AsSe (Cmc21), at 4.5 GPa | MN12-SX | calculated electronic band gap 0.00 eV; vs experiment: AsSe (amorphous) at ambient pressure: optical gap 1.55 eV (298 K, glass; edge at 15% transmission, 0.178 cm thick (absorption about 8 cm-1), optical transmission)